{"formula": "t-phase ZrO2 (space group P42/nmc) with 9.38 cation% Y and 9.38 cation% V", "case": "zero external stress, random alloy modelled by one Zr26Y3V3O64 SQS", "xc": "HSE", "remark": "the same calculation in r2SCAN+rVV10 missed its lab check", "mean static permittivity (at fixed strain)": 37.3, "lowest principal static permittivity (at fixed strain)": 25.0, "middle principal static permittivity (at fixed strain)": 38.3, "highest principal static permittivity (at fixed strain)": 48.6}
{"formula": "amorphous Al2O3 with 7.2 OH per nm²", "case": "Mo atom (in C8H25MoN4; bonded to 4 N, and to O of the surface) of reacted Mo(NMe2)4 (turned into C8H25MoN4 (with H from the slab, on O)), coverage 0.90 per nm²", "xc": "r2SCAN on r2SCAN+rVV10 geometries", "remark": "one small patch, and a learned potential made the glass; the surface is metastable, as it has a lower form; other products may be lower", "Bader charge of Mo (ground state) [e]": 1.88, "Bader charge of Mo (with the core hole, counting its charge) [e]": 1.67, "adsorbate's gain of Bader electrons with the core hole (which overstates the charge transfer)": 0.18}
{"formula": "amorphous In-Ga-O with In:Ga = 1:1", "case": "O atom (bonded to 3 In and 1 Ga; to 2 In and 1 Ga without the defect; 3.09 Å from the defect) at an O vacancy holding two H (charge +2; as one H on metal and a hydroxyl; the missing O was bonded to 1 In and 2 Ga; nearest metals In at 2.0 Å, Ga at 2.2 Å, Ga at 2.2 Å, Ga at 3.2 Å and In at 3.3 Å)", "xc": "HSE06 on r2SCAN geometries", "remark": "such values missed their lab check; a learned potential made the glass; the structure isn't a minimum in HSE06", "quadrupole coupling C_Q of ¹⁷O [MHz]": 2.37}
{"formula": "gaseous SnF2", "case": "name: tin difluoride", "xc": "ωB97X-D3(BJ)", "harmonic wavenumber (mode 1 of 3 in ascending order) [cm-1]": 199, "harmonic wavenumber (mode 2 of 3 in ascending order) [cm-1]": 593, "harmonic wavenumber (mode 3 of 3 in ascending order) [cm-1]": 613}